Simulation summary

When half-Heusler TiNiGe (+1.6% axial strain in the [111] direction) is calculated with HSE06, the CBM effective mass is 0.64 m_e.
We ran LDA on Hf5S2Se6Te2 [P3m1] and found that its electronic DOS in a window of about ±0.4 eV centered on the Fermi energy is 0.212 states/eV per atom.
When ZnSc2GeN4 [No. 121] is calculated with r2SCAN, the volume per atom is 13.0 Å^3/atom.
We ran PET-OMat-S (machine-learned potential) on Ti4Ni5Ga [P4/mmm] and found that its G_H is 33.53 GPa, its isotropic Young's modulus in the Voigt–Reuss–Hill (VRH) scheme is 93.74 GPa, its elastic stiffness constant C11 is 173.7 GPa, its elastic stiffness constant C12 is 147.0 GPa, its elastic stiffness constant C13 is 138.3 GPa and its elastic stiffness constant C33 is 182.4 GPa.